At the r2SCAN with semicore states level, an O atom (bonded to 2 In and 2 Zn at 1.99 to 2.19 Å) in amorphous InGaZnO₄ with a low mass density of 4.75 g cm⁻³ (defect-free quenched configuration #6) (remark: such values missed their lab check; a learned potential made the glass) shows a C_Q (e²qQ/h) of ¹⁷O of -2.01 MHz.